Simulation summary

[the study of a defect (r2SCAN+rVV10, against HSE06's band edges)] BiAsTe3 (P21/m), Ni on As's site: E_f(defect) at EF = (EV + EC)/2 for the most favorable chemical potentials = 0.78 eV, defect formation energy at mid-gap on the lowest-energy site under the most favorable growth conditions = 0.78 eV
[r2SCAN meta-GGA] TiVB2 (Amm2): incompressibility = 247 GPa
[r2SCAN meta-GGA] Bi15Sc16TcO48 (P1): largest atom-resolved magnetic moment = 2.28 μB, saturation magnetization = 0.04 T
[r2SCAN meta-GGA] matlockite-type barium chloride fluoride (P4/nmm, No. 129): G-modulus = 21 GPa, E = 54 GPa